r²SCAN+D3(BJ)+SOC predicts that HfPtGe in Pnma, No. 62 has a calculated gap between the highest occupied and lowest unoccupied levels of 0.000 eV.
r²SCAN-L predicts that neutral antisite hafnium on the rhodium sublattice (Hf_Rh) in Hf₃Rh₂In₃ in P31m, No. 157 (relative to the pure elements, supercell of 48 atoms) (remark: doubtful: it includes the strain energy of another functional's geometry) has a formation enthalpy of 3.67 eV.
BLYP gives a (110)-oriented CaRhN surface in P4/mmm, No. 123 (5.0 Å slab) an electron work function of 2.84 eV.
MACE-MPA-0 (machine-learned potential) predicts that La5Ga2 in Ibam has a heat of formation of -0.34 eV per atom.
HSEsol gives a (010)-oriented MgHg₂Te₃ surface in Imm2, No. 44 (13.8 Å slab) (remark: doubtful: it includes the strain energy of another functional's geometry) a surface energy per unit area of 0.18 J/m².
r2SCAN meta-GGA gives a (112̄0)-oriented CaNiSi₂ surface in P6₃/mmc, No. 194 (7.7 Å slab) a surface energy per unit area of 1.16 J/m².
PET-MAD-S 1.6 (machine-learned potential) predicts that a strontium dopant on a tungsten site (Sr_W) in WC-type WN (on 1 of 18 sublattice sites) has a ΔE_sub of -0.45 eV.
HISS predicts that a neutral carbon-site vacancy (V_C) (site 2 of 3) in Si₅C₃ in P3m1, No. 156 (32-atom simulation cell) has an average DOS within approximately ±0.4 eV of the Fermi level of 0.080 states/eV per atom.
HSE06 hybrid DFT gives a sheet of ZrSnPtS6 in Cm (2 layers) an EA of 4.91 eV.
HSE06 hybrid DFT predicts that a (100)-oriented RuSnSe surface in P2₁/c, No. 14 (11.8 Å slab) (remark: doubtful: it includes the strain energy of another functional's geometry) has a surface energy per unit area of 0.66 J/m².
r²SCAN+rVV10 gives a (110)-oriented Sc₅Co₄Cu surface in P4/mmm, No. 123 (6.5 Å slab) an average DOS within approximately ±0.2 eV of the Fermi level of 0.889 states/eV per atom.
r2SCAN meta-GGA predicts that a (110) thin film of VPt₈ (around 12 angstroms thick, outermost platinum swapped out for gold) has an electron work function of 5.11 eV.
DFT (PBEsol) predicts that a (101)-oriented MnCo₅ surface in P4/mmm, No. 123 (11.9 Å slab) (remark: doubtful) has an average DOS within approximately ±0.2 eV of the Fermi level of 1.335 states/eV per atom, a spin polarisation in the vicinity of the Fermi level of -37.15 % and a largest atomic spin magnetic moment of 1.837 μB.
DFT (PBEsol) predicts that a neutral Np vacancy in NpH3 in P-3m1 (48-atom cell) has an average DOS within approximately ±0.4 eV of the Fermi level of 0.937 states/eV per atom, a spin polarisation in the vicinity of the Fermi level of 5.21 %, a total spin moment m_s of the cell of 2.435 μB and a largest atomic spin magnetic moment of 2.869 μB.
HSE06 hybrid DFT gives ScNiF₅ in C2/c, No. 15 (remark: not the ground state) a calculated largest gap near E_F of 6.054 eV, a calculated gap between the highest occupied and lowest unoccupied levels of 6.054 eV and a largest atomic spin magnetic moment of 1.801 μB.
r2SCAN meta-GGA predicts that an iron dopant on a platinum site (Fe_Pt) in MgPt₂In in P4/mmm, No. 123 (on 1 of 16 sublattice sites) has a lattice constant a of 4.189 Å, a unit-cell edge length c of 3.757 Å, an average of the 12 shortest interatomic distances from the doping site of 2.850 Å and a volume change per atom of -0.150 %.
PET-OMAD-S (machine-learned potential) predicts that ordered Sr₀.₅Ca₀.₅Cu₂Al₃ in P6/mmm, No. 191 has a θ_D^el of 438.2 K.
r²SCAN+D4 predicts that the (100) surface of AgIBr2 in C2/m (3.7 Å film) has an EA of 4.51 eV.
DFT (PBEsol) gives Bi substituting for Te (site 1 of 3) in a sheet of V2Te3 (16.7% Bi) an average DOS within approximately ±0.4 eV of the Fermi level of 0.624 states/eV per atom.
PET-OMat-S (machine-learned potential) gives TaMo₂Si₆ in C2/m, No. 12 a cell volume per atom of 14.0 A^3/atom.
r²SCAN+D3(BJ) predicts that Hf₂PtS₂Te₂Se₂ in Cm, No. 8 has a cell volume per atom of 25.5 A^3/atom.
r2SCAN meta-GGA predicts that SrPb₃Zr₄Se₁₂ in Pm, No. 6 has a m_e* of 0.75 mₑ.
HSE06 hybrid DFT predicts that neutral antisite yttrium on the gold sublattice (Y_Au) (site 2 of 2) in YRhAu₂ in I4̄m2, No. 119 (32-atom simulation cell) has an average DOS within approximately ±0.4 eV of the Fermi level of 0.308 states/eV per atom.
PET-OMAD-S (machine-learned potential) gives a neutral nitrogen-site vacancy (V_N) in Hf₂N in Pnnm, No. 58 (24-atom supercell, N-rich conditions) a formation enthalpy of 4.28 eV.
MS-PBEl gives ordered Hf₀.₅Ti₀.₅TaCr in C2/m, No. 12 an average DOS within approximately ±0.4 eV of the Fermi level of 0.950 states/eV per atom.
HSE06 hybrid DFT predicts that the (11-20) surface of BaZrO3 in R-3c (11.8 Å film) has an ionization energy of 6.83 eV.
r2SCAN meta-GGA gives a (101̄0)-oriented PdAuSb₂ surface in P3̄m1, No. 164 (11.1 Å slab) (remark: doubtful) an average DOS within approximately ±0.2 eV of the Fermi level of 0.441 states/eV per atom.
DFT (PBEsol) predicts that Ti₄NiCu₃ in Pmm2, No. 25 has an average DOS within approximately ±0.4 eV of the Fermi level of 0.652 states/eV per atom.
HSE06 hybrid DFT predicts that a (010)-oriented Ca₂SnTe₃ surface in Immm, No. 71 (9.5 Å slab) has a mean nearest-neighbor separation of 3.127 Å, a slab thickness between the outermost nuclei of 6.576 Å and a minimum nearest-neighbour distance of 3.048 Å.
rVV10 gives a neutral manganese-site vacancy (V_Mn) in WMn₂Ga in Fm3̄m, No. 225 (relative to the pure elements, supercell of 32 atoms) a formation enthalpy of 1.34 eV.
r2SCAN meta-GGA predicts that Co substituting for Ni in Zr2Ni2Ag in P4/mbm (1 in 12) has a ΔE_sub of 0.51 eV.
HSE06 hybrid DFT predicts that a phosphorus dopant on a sulfur site (P_S) (3-fold site) in a sheet of Pd₃V₂S₈ (3.12% P-doped) has a largest atomic spin magnetic moment of 0.477 μB.